Calculated properties

Calculations on Pb2ZrTiO6 [P4/mmm] with PBE+U yield a calculated smallest direct gap of 2.261 eV. With HSE06, we obtain for hexagonal BaMnS3 [P63/mmc] a largest spin moment on one atom of 3.291 μB. With HSE06, we obtain for orthorhombic Pb3ZrTi2O9 [Cmm2] (P = 2.5 GPa) a calculated band gap of 3.43 eV. With r2SCAN, we obtain for Cs2VF5 [Cmcm] a calculated gap between filled and empty bands at the mesh's k-points, which can be wider than the band gap (0 if under 0.1 eV) of 1.16 eV. Calculations on hexagonal Mn2PCl [P-6m2] with HSE06 yield a net moment of 0.00 μB per atom. With TASK, we obtain for trigonal Sc2GaN3 [P-3m1] a calculated smallest direct gap of 2.876 eV. Calculations on B1 LiCl with SCAN yield an energy of formation of -2.10 eV per atom. When it is measured, the formation enthalpy is -408.8 kJ/mol (cubic, 298 K). With MACE-MPA-0 (machine-learned potential), we obtain for orthorhombic Y2TiO5 [Cmcm] a lowest optical phonon at the zone centre (negative if imaginary) of -164.2 cm⁻¹.